Computed values

At the r²SCAN+rVV10 level, RuMo7Se16 [P1, triclinic] shows a modulus of rigidity of 29 GPa and a modulus of elasticity of 73 GPa.
At the the study of a defect (r²SCAN, against HSE06's band edges) level, the Fe interstitial in Ba2Bi2O5 [P21/c, monoclinic] shows an E_form (mid-gap Fermi level, growth conditions favoring the defect) of 1.86 eV and a formation energy of the interstitial with the Fermi level at midgap, referenced to the pure element of 0.74 eV.
According to r²SCAN, Er2Pd3Al9 [Cmcm] has a crystal density of 6.35 g/cc, an energy relative to the most stable decomposition products of 15 meV per atom and a total density of states (TDOS) at E_F of 0.49 per eV per atom.
At the r²SCAN level, the (110) facet of CuZn2InSe4 [I-42m, tetragonal] shows a χ (semilocal DFT) of 4.60 eV and a semilocal IP of 5.29 eV.